Computed values

## MnCoGe (space group Pnma, orthorhombic), (101)-oriented surface
r2SCAN results
specific surface energy: 1.4 J m-2

## TiVAl2 (space group I4/mmm, tetragonal), (111)-oriented surface
PBEsol results
specific surface energy: 2.2 J m-2

## Sc7Ti22TaW3N33 (space group Cm), (31-1) surface
r2SCAN results
specific surface energy: 2.1 J m-2

## BaAgZnAlTe4 (space group I-4, tetragonal), (310)-oriented surface
r2SCAN+rVV10 results
specific surface energy: 0.4 J m-2